Calculated properties

[r²SCAN with HSE06's shift] amorphous As39Ge11Sb11Te39 (remark: a learned potential made the glass; this method failed a lab check: Tauc gap, between like materials): calculated optical band gap (Tauc) = 0.636 eV
[r²SCAN+rVV10] amorphous 56ZnO–30GeO2–14WO3 (mol%) (remark: a learned potential made the glass): density ρ = 5.463 g cm⁻³, elastic modulus = 72.1 GPa, average cation coordination number = 4.46, average bond length = 1.901 Å, E_form = -1.79 eV/atom
[r2SCAN meta-GGA] amorphous Zn55Si30W15 oxide (remark: a learned potential made the glass): low-frequency dielectric constant = 9.49
[r2SCAN meta-GGA] amorphous 59.3HfO2–34.9TiO2–5.8Bi2O3 (mol%) (remark: a learned potential made the glass): low-frequency dielectric constant = 22.5
[r2SCAN meta-GGA] amorphous Ti82Bi13Nb5 oxide (remark: a learned potential made the glass): low-frequency dielectric constant = 33.5
[r²SCAN with HSE06's shift] amorphous Ge37Se37Te26 (remark: a learned potential made the glass): n (λ = 1550 nm) = 3.353
[r²SCAN+rVV10] amorphous 66.7SiO2–30B2O3–3.3Li2O (mol%) (remark: a learned potential made the glass): density ρ = 2.118 g cm⁻³, elastic modulus = 44.7 GPa, average cation coordination number = 3.59, average bond length = 1.548 Å, E_form = -2.77 eV/atom
[r²SCAN with HSE06's shift] amorphous La50Hf40Pb5Te5 oxide (remark: a learned potential made the glass): calculated optical band gap (Tauc) = 4.35 eV, n (λ = 633 nm) = 2.084
[r2SCAN meta-GGA] a-Si0.54B0.46O1.517N0.169 (remark: a learned potential made the glass): low-frequency dielectric constant = 3.89
[r2SCAN meta-GGA] a-Ge27Sb15Se29Te29 (remark: a learned potential made the glass): low-frequency dielectric constant = 24.5
[r²SCAN with HSE06's shift] a-Si0.94Sr0.06O0.431N1.006 (remark: a learned potential made the glass): calculated optical band gap (Tauc) = 4.69 eV, n (λ = 633 nm) = 1.863
[r²SCAN with HSE06's shift] amorphous 33.3Bi2O3–66.7PbO (mol%) (remark: a learned potential made the glass): calculated optical band gap (Tauc) = 2.85 eV, n (λ = 633 nm) = 2.334
[r2SCAN meta-GGA] amorphous 83.6ZnO–5.8In2O3–10.6WO3 (mol%) (remark: a learned potential made the glass): low-frequency dielectric constant = 14.3
[r²SCAN+rVV10] a-Ge14Se48Te38 (remark: a learned potential made the glass): density ρ = 4.880 g cm⁻³, elastic modulus = 17.0 GPa, CN_avg = 2.37, average bond length = 2.537 Å, E_form = -0.0252 eV/atom
[r²SCAN with HSE06's shift] amorphous 44.6HfO2–20.5Ta2O5–34.9ZrO2 (mol%) (remark: a learned potential made the glass): calculated optical band gap (Tauc) = 4.91 eV, n (λ = 633 nm) = 2.115
[r²SCAN with HSE06's shift] amorphous Hf80Si20 oxynitride with 50% N (remark: a learned potential made the glass): calculated optical band gap (Tauc) = 3.30 eV, n (λ = 633 nm) = 2.356